We ran HSE06 ΔSCF on r2SCAN+rVV10 geometries on a surface N atom (bonded to 2 H and Al, and to Al of the adsorbate; donating 2 H bonds to N; level with the adsorbate-free surface's top heavy atom) beside the adsorbed product of the step N-H* + AlMe2(OiPr) → N-AlMe(OiPr)* + CH4 on AlN(10-10), with one NH2 on each top Al and one H on each top N (coverage 1.08 per nm²) (remark: its lab check passed, but had no case like this; the product may have lower forms) and found that its BE(N 1s) relative to E_vac of the surface prior to adsorption (single-line experimental calibration) is 402.72 eV and its binding energy offset of the nitrogen 1s photoemission peak from the substrate's own peak is 1.79 eV.

When an O atom (bonded to 2 In, 1 Ga and 1 Zn; 3.53 Å from the defect) at an O vacancy holding two H (charge +2; as one H on metal and a hydroxyl; the missing O was bonded to 2 In and 2 Zn; nearest metals In at 2.2 Å, In at 2.6 Å, Zn at 2.7 Å, Zn at 3.0 Å and In at 3.8 Å) in amorphous In-Ga-Zn-O (In:Ga:Zn = 2:1:2) is calculated with r²SCAN (remark: such values missed their lab check; a learned potential made the glass; the structure isn't a minimum in HSE06; the sign means little, as η is near 1), the ¹⁷O C_Q is -0.73 MHz and the ηQ is 0.99.

When SnO₂ (P42/mnm) doped on the Sn site at an atomic ratio Sb/(Sb + Sn) = 2.08% (5.7×10²⁰ cm⁻³) (periodic array of neutral dopants, at the undoped r2SCAN lattice, no spin-orbit coupling) is calculated with r²SCAN (remark: not checked against measurements), the Fermi energy measured from the bottom of the conduction band in the dopant-free host with as many added electrons and a uniform neutralizing background is 0.900 eV.

We ran PW6B95-D3(BJ)//ωB97X-D3(BJ) on the reactant complex of the gas-phase reaction Ru(C2H5)Cp(CO)2 + Si(OH)(CH3)(OSiH3)2 → Ru(OSi(CH3)(OSiH3)2)Cp(CO)2 + C2H6 (singlet; second reactant: a molecular model of a silanol beside a methyl; surface modeled: a low-k organosilicate) (remark: not checked against measurements) and found that its 298 K enthalpy referenced to the isolated reactants is -31.4 kJ/mol.

When gaseous SiHMeCl2 (name: dichloro(methyl)silane) is calculated with ωB97M-V//ωB97X-D3(BJ), the Cl 3p AO contribution to the ionized MO (vertical ionization) is 53 %, the C 2p AO contribution to the ionized MO (vertical ionization) is 22 %, the H 1s AO contribution to the ionized MO (vertical ionization) is 18 % and the r_rms of the orbital vacated on vertical ionisation is 2.1 Å.

We ran transition-state theory on optB88-vdW//r2SCAN+rVV10 on the reaction RuCpEt(CO)2 → C9H9O2Ru* + H* (by C-H scission; RuCpEt(CO)2 = dicarbonyl(cyclopentadienyl)(ethyl)ruthenium) at a full inhibitor layer of bis(dimethylamino)dimethylsilane (bound by SiMe2(NMe2)2 → SiC6H17N2* + ½ H2; 1.9 per nm²) on clean Ru(0001) (1.57 nm² cell, gas at 10 Pa) (remark: not checked against measurements; an unconfirmed saddle; assumes that the H is carried off; the inhibitors move aside, over an unknown barrier; with estimated vibrations) and found that its base-10 logarithm of the per-site net rate in s⁻¹ at 150 °C, assuming no competing reactions is -8.4, its base-10 logarithm of the per-site net rate in s⁻¹ at 250 °C, assuming no competing reactions is -7.4 and its base-10 logarithm of the per-site net rate in s⁻¹ at 350 °C, assuming no competing reactions is -6.7.

When an O atom (neighbours Ga at 1.81 Å (which has 4 O), Zn at 1.92 Å (4 O), In at 2.11 Å (5 O); 2.8 Å from the defect) at an O vacancy (charge 0; the missing O was bonded to 2 In, 1 Ga and 1 Zn; nearest metals Ga at 1.8 Å, In at 2.1 Å, In at 2.1 Å, Zn at 2.5 Å and Ga at 3.5 Å) in amorphous In-Ga-Zn-O (In:Ga:Zn = 5:1:3) is calculated with r²SCAN (remark: such values missed their lab check; a learned potential made the glass), the ¹⁷O C_Q is 4.41 MHz and the ηQ is 0.24.

When HfO₂:La (Pca2₁, 6.25% cation-site substitution, 1.56% of O sites vacant for charge balance) (stress-free, one quasi-random Hf30La2O63 cell, uniform polarization reversal with the polar and spacer layers swapping roles) is calculated with HSE06 on r2SCAN+rVV10 geometries (remark: not checked against measurements; may be too low, as this method's own top may lie elsewhere; another path to the same state is lower), the polarization switching barrier is 45.5 meV per formula unit.

When HfCl4 adsorbed on a full inhibitor layer of HCOOH (bound by HCOOH + OH* → CHO2* + H2O; 4.1 per nm²) on amorphous SiO2 with 4.1 OH per nm² (1.45 nm² cell) is calculated with r2SCAN+rVV10 (remark: one patch of a glass that a learned potential made; the slab has a lower form), the smallest separation between an Hf atom of the molecule and an O atom of an inhibitor is 2.33 Å, the vertical distance of the precursor's Hf above the undisturbed layer's highest heavy atom is -0.1 Å and the net Bader charge of the adsorbed molecule is -0.05 e.

We ran BEEF-vdW on rescaled rev-vdW-DF2 geometries on Cl in place of one Si atom 3.8 Å below the Co/Si-terminated CoSi2(110) surface (remark: the same calculation in rev-vdW-DF2 missed its lab check on pure metals) and found that its E_sub (Cl from HCl(g) − ½H₂(g), Si to Si(s)) is 3.33 eV.

We ran LAK ΔSCF on r2SCAN geometries on an O atom (neighbours Ga at 1.88 Å (which has 5 O), Ga at 2.02 Å (5 O), In at 2.20 Å (6 O), In at 2.23 Å (5 O)) in amorphous In-Ga oxide (In:Ga = 1:1) (defect-free, quenched sample 2) (remark: not checked against measurements; a learned potential made the glass) and found that its O 1s BE shift vs. mean O BE of the defect-free film is 0.19 eV.

When the electron-induced fragmentation of gas-phase HBr into H⁺, a neutral bromine atom and 2 outgoing electrons is calculated with r2SCAN-D4//ωB97X-D3(BJ) (remark: not checked against measurements), the thermodynamic threshold energy at 0 K is 17.30 eV.

When Si_Nb in Al-Nb compound Al₃Nb (I4/mmm) (D022 structure) is calculated with RPBE (remark: not checked against measurements), the formation energy above that of the most favorable Si site, at the Al-rich extreme where the formation energy of a native defect falls to zero is 0.90 eV, the formation energy above that of the most favorable Si site, at the Nb-rich extreme where the formation energy of a native defect falls to zero is 4.72 eV and the defect formation energy relative to the lowest-energy Si site, with chemical potentials halfway between their extremes is 2.81 eV.

We ran r2SCAN ΔSCF on r2SCAN+rVV10 geometries on an F atom (bonded to 2 Mo of the surface; one of 2 alike) of reacted SF6 (split into F3S (on O) and 3 × F (on Mo)) on Mo(110) surface with a 1/2 ML (2×1) oxygen overlayer in threefold sites (coverage 0.89 per nm²) (remark: not checked against measurements; other products may be lower) and found that its F 1s BE shift (after adding the work function of the surface without adsorbates, reference: F attached to S in SF₆ vapor) is -5.81 eV, its initial-state F 1s chemical shift referenced to S-bonded F in the free SF₆ molecule, after adding the surface's pre-adsorption work function is -1.73 eV and its final-state term of ΔBE(F 1s) vs. F bonded to S in gas-phase SF₆, after adding the work function Φ of the adsorbate-free surface is -4.08 eV.

We ran r2SCAN+rVV10 on a 3-atom Rh cluster on Si(111), with one CH3 on each top Si atom (lowest form found, unreacted with the surface) (remark: this method missed its lab check; may include a change of the surface itself; an atom lies within the surface; includes the cost of raising sunken adatoms to the surface) and found that its average adatom–adatom binding energy per atom of the cluster, isolated-adatom reference (positive = attractive) is -2.21 eV.

We ran B2GP-PLYP-D3(BJ)//ωB97X-D3(BJ) on gaseous SnMe3(OSiMe3) (name: trimethyl(trimethylsiloxo)tin) (remark: not checked against measurements) and found that its VIE is 9.45 eV and its adiabatic ionization energy is 8.60 eV.

When the gas-phase reaction Nb(OEt)5 + HF → NbF(OEt)4 + EtOH is calculated with transition-state theory on r2SCAN-D4//PBE0-D3(BJ) (remark: not checked against measurements; the reactants first form a complex; a lower saddle may have been missed; the barrier from the reactants' complex may be much higher), the log10 of the effective first-order rate constant in s⁻¹ for 100 Pa of coreactant at 200 °C is 6.6, the log10 of the effective first-order rate constant in s⁻¹ for 100 Pa of coreactant at 300 °C is 5.8 and the log10 of the effective first-order rate constant in s⁻¹ for 100 Pa of coreactant at 400 °C is 5.3.

We ran PBEsol on r2SCAN geometries on migration of the titanium vacancy in Ru-Ti compound RuTi (Pm-3m) (self-diffusion, rich limits set by the pure elements or spontaneous vacancies, ignoring other compounds) (remark: the same calculation in r2SCAN missed its lab check; diffusion in real samples may be far faster) and found that its Ru-rich activation energy for diffusion via equilibrium vacancies is 4.80 eV and its Ti-rich activation energy for diffusion via equilibrium vacancies is 6.31 eV.

When the reaction Ge-O + H2 → Ge-H + H-O of one molecule with one Ge-O bond in amorphous GeO2 (at one 1.76 Å bond picked as typical, with the attacked Ge bonded to 4 O, and the leaving O to 2 Ge at an angle of 126° to the bond) is calculated with transition-state theory on r2SCAN+rVV10 (remark: not checked against measurements; a learned potential made the glass; reducing the cations instead may be far more favourable; no tunnelling or back reaction), the log₁₀(k0/s⁻¹) at 25 °C, with the zero-point term absorbed into the prefactor k0 is 10.7, the log10 of the rate constant in s⁻¹ from the pre-reaction complex at 400 °C is -5.1, the common logarithm of the rate per bond in s⁻¹ at sorption equilibrium with 1 bar of gas at 400 °C is -8.9, the log₁₀(k0/s⁻¹) at 400 °C, with the zero-point term absorbed into the prefactor k0 is 10.5, the log10 of the rate constant in s⁻¹ from the pre-reaction complex at 900 °C is 1.3 and the common logarithm of the rate per bond in s⁻¹ at sorption equilibrium with 1 bar of gas at 900 °C is -2.3.

When an O atom (of a hydroxyl; neighbours Ga at 1.90 Å (which has 4 O), In at 2.17 Å (5 O); H at 0.981 Å; 0.98 Å from the defect) at interstitial H (charge +1; as a hydroxyl; nearest metals Ga at 2.5 Å, Ga at 2.6 Å, In at 2.6 Å, Ga at 2.9 Å and Zn at 3.1 Å) in amorphous InGaZnO4 is calculated with HSE06 ΔSCF on r2SCAN geometries (remark: a learned potential made the glass; without the cell's charged background, about 0.2 eV higher per unit of positive charge), the O 1s BE shift vs. mean O BE of the defect-free film is 1.84 eV.

We ran r²SCAN on an O atom (bonded to 2 In and 2 Zn; 2.76 Å from the defect) at an O vacancy holding two H (charge 0; as two H on metals; the missing O was bonded to 3 In; nearest metals In at 2.0 Å, In at 2.3 Å, In at 2.8 Å, Zn at 3.5 Å and Zn at 3.6 Å) in amorphous indium zinc oxide with an atomic In:Zn ratio of 1:5 (remark: not checked against measurements; a learned potential made the glass; with the core hole its sign may differ) and found that its ΔEB(O 1s, initial state) with respect to the pristine-film O average is 0.07 eV and its change in the atom's initial-state O 1s binding energy on introducing the defect is 0.10 eV.

We ran harmonic transition-state theory on RPBE//rev-vdW-DF2 on the reaction Me-amd* → CH3CNCH3* + CH3N* on Al-terminated θ-CuAl2(001) (Me-amd: N,N'-dimethylacetamidinate) and found that its decadic logarithm of the forward rate coefficient in s⁻¹ at 200 °C is 5.7, its decadic logarithm of the forward rate coefficient in s⁻¹ at 300 °C is 6.9, its decadic logarithm of the forward rate coefficient in s⁻¹ at 400 °C is 7.8 and its log10(k_rev/s⁻¹) at 300 °C, per site at unit coverages is 2.3.

When a metal with a share of the trapped electrons at an O vacancy holding one H (charge -1; with two electrons trapped on metals) in amorphous indium gallium oxide with an atomic In:Ga ratio of 3:1 is calculated with HSE06 ΔSCF on r2SCAN geometries (remark: not checked against measurements; a learned potential made the glass; most sites may ionize in a larger cell; some sites include a lasting rearrangement of the glass; most sites are probably less stable than at charge +1), the In 3d ΔBE spread (1σ over the 11 selected sites that are In) is 0.33 eV.

We ran ωB97M-V without VV10//ωB97X-D3(BJ) on gaseous WF5(SH) (name: pentafluoro(sulfanyl)tungsten) (remark: not checked against measurements) and found that its mean electronic polarisability at zero frequency is 10.5 Å^3.

We ran scalar-relativistic r2SCAN on a pair of neutral Ir and Hg atoms in vacuum (lowest electronic state found, relative to the separate atoms) (remark: not checked against measurements) and found that its interaction energy at a separation of 1 Å is 349.4 eV and its interaction energy at a separation of 1.1 Å is 221.8 eV.

When an O atom (bonded to 1 In and 2 Ga at 1.89 to 2.13 Å) in amorphous In-Ga-Zn-O (In:Ga:Zn = 1:2:1) (defect-free, quenched sample 4) is calculated with r2SCAN with semicore states (remark: such values missed their lab check; a learned potential made the glass), the ¹⁷O C_Q is 5.77 MHz.

When the gas-phase ion-pair formation e⁻ + TaF4(NH2) → TaF3(NH2)⁺ + F⁻ + e⁻ is calculated with r2SCAN-D4//ωB97X-D3(BJ) (remark: not checked against measurements), the thermodynamic threshold energy at 0 K is 9.73 eV.

We ran scalar-relativistic Hartree-Fock on a pair of neutral Ne and Ti atoms in vacuum (lowest electronic state found, head-on collision, by centre-of-mass energy) (remark: not checked against measurements) and found that its apsis of the collision at 1 eV is 2.064 Å, its apsis of the collision at 3 eV is 1.688 Å, its apsis of the collision at 10 eV is 1.392 Å, its apsis of the collision at 30 eV is 1.126 Å, its apsis of the collision at 100 eV is 0.814 Å and its apsis of the collision at 300 eV is 0.590 Å.

We ran LDA on r2SCAN+rVV10 geometries on a free-standing (011) film of 12 cation layers cut from non-polar orthorhombic (Pbcn) ZrO2 (indexed on a 5.0 × 5.6 × 5.2 Å cell, bare) (remark: not checked against measurements) and found that its energy of the parent bulk crystal relative to the bulk monoclinic (P21/c) phase is 198.1 meV per cation.

We ran HISS on Pt on Ga's site in zinc-blende GaAs (F-43m) (net spin 1 μB at charge 0 and 0 μB at charge -1) (remark: the spin is unsure; a lower electronic state was found; such values missed their lab check) and found that its vertical transition energy for radiative electron capture, initial charge state 0 is 0.74 eV, its vertical defect-to-conduction-band transition energy, initial charge -1 is 1.12 eV, its Eem for hole capture at q = -1 (vertical, if radiative) is 0.60 eV and its vertical photoionization energy for hole emission from charge state 0 is 0.98 eV.

When the polar Pca2₁ phase of HfO₂ with 12.5 cat.% Ti (stress-free, one quasi-random Hf28Ti4O64 cell, uniform polarization reversal through the tetragonal structure) is calculated with r2SCAN+rVV10 (remark: the tetragonal structure is distorted), the mean anion travel with respect to the cation sublattice is 0.566 Å and the average effective charge carried by an anion during switching is -1.96 e.

When the ligand exchange [AsCl(OH)₂] + Cl⁻ + H⁺ ⇌ [AsCl₂(OH)] + H₂O in water is calculated with ωB97M-V/SMD//B3LYP-D4 with 12 explicit outer waters (remark: not checked against measurements, and ωB97M-V/SMD's mean absolute error on binding constants is 1.8 log units), the log10(Keq) at T = 25 °C is -6.2 and the ΔrG° at 25 °C is 35.6 kJ/mol.